Within PBEsol, In3AlSb2Te6 [C2/m] is found to have a mean separation ⟨d⟩ between antimony and its 6 closest neighbors of 3.076 Å and a mean separation ⟨d⟩ between aluminum and its 6 closest neighbors of 2.883 Å.